[DFT-LDA] Hf2GaC in R3m: volume = 15.6 Å³ per atom
[r2SCAN+rVV10] MoSbF6 in #148: volume = 14.8 Å³ per atom
[HSE06 hybrid DFT] Ca4TaSbN6 in #5: volume = 15.6 Å³ per atom
[vdW-DF3-opt2] Hf2MoPd in Cmmm: volume = 17.9 Å³ per atom
[PET-OMAD-S (machine-learned potential)] Mg2NH in #166: volume = 10.9 Å³ per atom
[r2SCAN meta-GGA] LaSi2Sb in #123: volume = 22.8 Å³ per atom
[DFT-LDA] HfZrPd4 in #65: volume = 16.2 Å³ per atom
[DFT-LDA] LaYMo2B2N2 in #99: volume = 13.3 Å³ per atom